First-principles data

- Cs7Th6Br6Cl25 (R-3): r2SCAN+rVV10 volume per atom 30.2 A^3/atom
- Ti4Ni3Rh (Im-3m): DFT-r2SCAN ΔE_f -0.43 eV per atom